DFT results

With r²SCAN, we obtain for BaPd3P2 (space group C2/m) a magnetic moment of 0.00 μB per atom. With r²SCAN, we obtain for Ga₃PdY₄ (space group No. 25) a magnetic moment of 0.00 μB per atom. With r2SCAN+rVV10, we obtain for Si₂Se (space group No. 63) a magnetic moment of 0.00 μB per atom. Calculations on CF4 (space group C2/c) with r2SCAN+D4 yield a magnetic moment of 0.00 μB per atom. Calculations on V₅Ge (space group No. 65) with r2SCAN+rVV10 (remark: the magnetic order is undecided) yield a magnetic moment of 0.00 μB per atom. With r2SCAN+rVV10, we obtain for Cd5TeSe4 (space group I-4) a magnetic moment of 0.00 μB per atom. With r²SCAN, we obtain for arsenopyrite-type RuSbTe a magnetic moment of 0.00 μB per atom. Calculations on ordered ZnTe₀.₅Se₀.₅ (space group No. 115) with HSE06+D3 yield a magnetic moment of 0.00 μB per atom. With r²SCAN, we obtain for TiMnSr₃O₇ (space group No. 107) a magnetic moment of 0.00 μB per atom. Calculations on Ti₃Bi₄O₁₂ (space group No. 9) with r2SCAN+U yield a magnetic moment of 0.00 μB per atom. Calculations on Ti₃Li₅S₈ (space group No. 166) with r²SCAN (remark: the magnetic order is undecided) yield a magnetic moment of 0.06 μB per atom. Calculations on Ag₂LiCl₃ (space group No. 164) with r²SCAN yield a magnetic moment of 0.00 μB per atom. Calculations on NiNdC₂ (space group No. 38) with r²SCAN (remark: 4f moments left out) yield a magnetic moment of 0.00 μB per atom. With r2SCAN+rVV10, we obtain for Ga2Te5 (space group I4/m) a magnetic moment of 0.00 μB per atom. With r²SCAN, we obtain for Y3Ni (space group Pnma) a magnetic moment of 0.18 μB per atom. With r2SCAN+rVV10, we obtain for Mg6Se5S (space group C2/m) a magnetic moment of 0.00 μB per atom.